crystal  case  functional  remark  electronic spin-state splitting E_doublet − E_quartet [eV]
gaseous WO⁻  quartet, anion of: tungsten monoxide  PBE0-D3(BJ)//ωB97X-D3(BJ)  the doublet is spin-contaminated, so the true gap may differ much  0.30
gaseous W(CO)(NH3)⁻  quartet, anion of: ammine(carbonyl)tungsten  PBE0-D3(BJ)//ωB97X-D3(BJ)  the doublet is spin-contaminated, so the true gap may differ much  0.32
gaseous Rh(NH2)⁺  quartet, cation of: amidorhodium  r2SCAN-D4//ωB97X-D3(BJ)  the doublet is spin-contaminated, so the true gap may differ much  0.27
gaseous RhMeF2⁺  quartet, cation of: difluoro(methyl)rhodium  r2SCAN-D4//ωB97X-D3(BJ)  the doublet is spin-contaminated, so the true gap may differ much  0.41
gaseous IrMeCl2⁺  quartet, cation of: dichloro(methyl)iridium  r2SCAN-D4//ωB97X-D3(BJ)  a ground state's spin is unsure  0.06
gaseous IrH⁺  quartet, cation of: iridium monohydride  B2GP-PLYP-D3(BJ)//ωB97X-D3(BJ)  the doublet is spin-contaminated, so the true gap may differ much  0.44
gaseous FeI2(CO)2⁻  quartet, anion of: dicarbonyldiiodoiron  PBE0-D3(BJ)//ωB97X-D3(BJ)  -  0.40
gaseous Co(OAc)2  name: bis(acetato)cobalt  PBE0-D3(BJ)//ωB97X-D3(BJ)  -  0.55
gaseous TaH3⁻  quartet, anion of: tantalum trihydride  r2SCAN-D4//ωB97X-D3(BJ)  the doublet is spin-contaminated, so the true gap may differ much  0.38
gaseous TaCl2Br⁻  quartet, anion of: bromodichlorotantalum  B2GP-PLYP-D3(BJ)//ωB97X-D3(BJ)  -  0.14
gaseous Mo(O)Me  name: methyloxomolybdenum  B2GP-PLYP-D3(BJ)//ωB97X-D3(BJ)  the doublet is spin-contaminated, so the true gap may differ much  0.45
gaseous RuFCl2  name: dichlorofluororuthenium  PBE0-D3(BJ)//ωB97X-D3(BJ)  -  0.50